Computed values

Q: What does DFT-r2SCAN give for an O atom (bonded to 3 Ga at 1.80 to 1.90 Å) in amorphous Ga2O3 (defect-free, quenched sample 5) (remark: such values missed their lab check; a learned potential made the glass)?
A: The nuclear quadrupole coupling constant C_Q of ¹⁷O is 4.09 MHz and the η_Q is 0.60.

Q: What does LAK on r2SCAN geometries give for an O atom (bonded to 1 In and 3 Zn; 3.37 Å from the defect) at interstitial H (charge -1; as a hydroxyl; nearest metals In at 2.6 Å, Zn at 2.7 Å, In at 2.7 Å, Zn at 2.9 Å and Zn at 2.9 Å) in amorphous In-Zn mixed oxide with a molar In-to-Zn ratio of 1:3 (remark: such values missed their lab check; a learned potential made the glass; it may ionize in a larger cell; metals trap two of the electrons, and in HSE06 such forms are almost never as stable as charge +1; includes a lasting rearrangement of the glass)?
A: The nuclear quadrupole coupling constant C_Q of ¹⁷O is 1.58 MHz.